crystal	functional	remark	result
MoSi2(110)–1L GeSe interface	r²SCAN+rVV10 with HSE06 band edges	this method failed a lab check: a barrier's change between two contacts, against spectra	n-type Schottky barrier height 0.768 eV; p-type Schottky barrier height 1.102 eV
amorphous Si1O0.44N1.04 on GaN	r²SCAN with hybrid band edges	a learned potential made the glass; this method failed a lab check: barrier for electrons	barrier height for electrons going from GaN to Si1O0.44N1.04 2.559 eV
V3Ir on Si(001)	r2SCAN	-	interface energy E_int 1.11 J/m^2
film of cubic ScSb(100) on orthorhombic RuSb2(101)	r²SCAN+rVV10 with HSE06 band edges	this method failed a lab check: a barrier's change between two metals on one substrate	n-type Schottky barrier height 0.15 eV; p-type Schottky barrier height 0.37 eV
chalcopyrite AgAlTe2(103)/tetragonal AgInSe2(103), lattice match 3	HSE06	not checked against measurements	barrier height for holes going from AgAlTe2 to AgInSe2 0.44 eV; barrier height for electrons going from AgInSe2 to AgAlTe2 1.51 eV
rhombohedral BaTiF6(11-20)/trigonal Ge2Sb2Te5(0001)	r²SCAN+rVV10 with HSE06 band edges	-	barrier height for holes going from BaTiF6 to Ge2Sb2Te5 -5.87 eV; barrier height for electrons going from Ge2Sb2Te5 to BaTiF6 0.43 eV
amorphous Be0.6Ta0.4O1.6 deposited on 4H-SiC	r²SCAN with hybrid band edges	a learned potential made the glass; this method failed a lab check: barrier for electrons	barrier height for electrons going from 4H-SiC to Be0.6Ta0.4O1.6 0.397 eV
P63/mmc Ta2GaC(0001) on Fm-3m ZrO2(111)	r²SCAN+rVV10	-	shortest nearest-neighbor distance across the interface 2.15 angstrom; interfacial dipole shift 1.19 eV